DFT results

* reaction Ru(Me-amd)2(CO)2(g) + 10 H2O(g) → Ru(s) + 6 CO2(g) + 4 HCN(g) + 17 H2(g), Me-amd: N,N'-dimethylacetamidinate: optB88-vdW//rev-vdW-DF2 (remark: this method missed its lab check, putting depositions too far uphill) ZPE-uncorrected reaction energy (electronic energies only) 10.94 eV, Gibbs reaction energy at 200 °C, all gases at 1 bar each -1.71 eV, Gibbs reaction energy at 300 °C, all gases at 1 bar each -3.62 eV, Gibbs reaction energy at 400 °C, all gases at 1 bar each -5.57 eV
* reaction Mo((CH3)3CN)2Cl2(g) + 1/5 H2O(g) → Mo(s) + 2 CH3C(CH3)NH(g) + 3/5 CH3CCH(g) + 1/5 CO(g) + 2 HCl(g): r2SCAN+rVV10//rev-vdW-DF2 (remark: this method missed its lab check, putting depositions too far uphill) ZPE-uncorrected reaction energy (electronic energies only) 4.62 eV, Gibbs reaction energy at 200 °C, all gases at 1 bar each 1.53 eV, Gibbs reaction energy at 300 °C, all gases at 1 bar each 0.96 eV, Gibbs reaction energy at 400 °C, all gases at 1 bar each 0.39 eV
* reaction 1/2 [RhCl(PF3)2]2(g) + 1/2 chd(g) → Rh(s) + 1/2 C6H6(g) + 2 PF3(g) + HCl(g), chd: 1,3-cyclohexadiene: r2SCAN+rVV10//rev-vdW-DF2 (remark: this method missed its lab check, putting depositions too far uphill) ZPE-uncorrected reaction energy (electronic energies only) 1.56 eV, Gibbs reaction energy at 200 °C, all gases at 1 bar each -0.49 eV, Gibbs reaction energy at 300 °C, all gases at 1 bar each -0.86 eV, Gibbs reaction energy at 400 °C, all gases at 1 bar each -1.23 eV
* IrH(PF$_{3}$)$_{4}$(g) + 1/2 HCOOH(g) → Ir(s) + 4 PF$_{3}$(g) + 1/2 HCHO(g) + 1/2 H$_{2}$O(g): r2SCAN+rVV10//rev-vdW-DF2 (remark: this method missed its lab check, putting depositions too far uphill) ZPE-uncorrected reaction energy (electronic energies only) 3.22 eV, Gibbs reaction energy at 200 °C, all gases at 1 bar each 0.32 eV, Gibbs reaction energy at 300 °C, all gases at 1 bar each -0.23 eV, Gibbs reaction energy at 400 °C, all gases at 1 bar each -0.77 eV